DFT results

the reaction AlF* → Al* + F* on Al/Co-terminated CoAl(110) by rev-vdW-DF2 → Al-F distance in the transition state (breaking bond) 2.74 Å, magnitude of the transition state's imaginary frequency (rigid slab) 120 cm-1, net Bader charge on the adsorbate in the transition state 0.04 e, zero-point correction to the forward barrier -0.02 eV
dissociation of adsorbed Al(CH3)F into Al(CH3)* and F* on Al-terminated RuAl(100) by rev-vdW-DF2 → Al-F distance in the transition state (breaking bond) 3.61 Å, magnitude of the transition state's imaginary frequency (rigid slab) 49 cm-1, net Bader charge on the adsorbate in the transition state -1.32 e, zero-point correction to the forward barrier -0.04 eV